Sn2Ni4Ca (space group I4/mcm, no. 140), substitutional platinum on the nickel site, substituted fraction x = 1/16 / DFT-PBEsol / substitution energy E_sub -0.47 eV
ZnSc2Mg (space group P4/mmm, no. 123), neutral oxygen at an interstitial site, 32-atom supercell / DFT (LDA) / density of electronic states g(E) within roughly 0.4 eV on either side of the Fermi level 0.899 states/eV per atom
scheelite VScO4 (001), thickness t = 13.2 Å / DFT-HSE06 / CBM depth below vacuum 4.83 eV
Rh5W (space group P-62m, no. 189) / HISS / density of electronic states g(E) within roughly 0.4 eV on either side of the Fermi level 0.683 states/eV per atom
Zn2PtCo (space group P4/mmm, no. 123) / DFT-r2SCAN / a-axis lattice constant 3.842 Å / c lattice constant 3.607 Å
MoWV2S8 (space group P-6m2, no. 187), neutral molybdenum-on-vanadium antisite, 36-atom supercell / r²SCAN+D3(BJ)-ATM / density of electronic states g(E) within roughly 0.4 eV on either side of the Fermi level 0.201 states/eV per atom / spin polarization near E_F -45.83 % / net spin magnetization integrated over the cell 4.436 μ_B / largest on-site spin moment 0.955 μ_B
Rh2CaSi2 (100) (space group I4/mmm, no. 139), thickness t = 4.0 Å / DFT-HSE06 (remark: doubtful: it includes the strain energy of another functional's geometry) / E_surf 1.75 J m-2
GaAgP2S6 (space group C2, no. 5), 2D sheet, 1 monolayer / DFT (LDA) (remark: doubtful: it includes the strain energy of another functional's geometry) / formation energy -0.40 eV/atom
NiPt3Co2 (0001) (space group P-3m1, no. 164), thickness t = 12.9 Å / PET-OMat-S (machine-learned potential) / E_surf 1.20 J m-2
Al4Mn (110) (space group I4/m, no. 87), thickness t = 4.4 Å / WC / net magnetization 0.50 μB/atom
PbSi8C (space group Cm, no. 8) / WC / density of electronic states g(E) within roughly 0.4 eV on either side of the Fermi level 0.193 states/eV per atom
Cs3HSe2O8 phase III, substitutional potassium on the cesium site (9-fold site), substituted fraction x = 1/6 / PBEsol+D3(BJ) (remark: doubtful: it includes the strain energy of another functional's geometry) / substitution energy E_sub 0.49 eV